First-principles data

With GGA-PBEsol, we obtain for CrF6Mn (R-3) (with the lattice vectors of CdCrF6) a magnetic moment per atom of 0.88 Bohr magnetons per atom.